First-principles data

transition-state theory on ωB97M-V//r2SCAN+rVV10 predicts that the reaction Ru(tmm)(CO)3 → Ru(tmm)(CO)2* + CO (Ru(tmm)(CO)3 = tricarbonyl(trimethylenemethane)ruthenium) at a full inhibitor layer of trimethoxy(propyl)silane (bound by Si(nPr)(OMe)3 + H* → SiC5H13O2* + CH4O; 2.8 per nm²) on amorphous SiO2 surface with an OH density of 4.1 nm⁻² (1.45 nm² cell, gas at 10 Pa) (remark: not checked against measurements; a structure isn't fully relaxed; from a constrained structure, not a true saddle; one patch of a glass that a learned potential made; the slab has a lower form; with estimated vibrations) has a lg(k/s⁻¹) for the reaction starting from the adsorbed state, 250 °C of -49.0.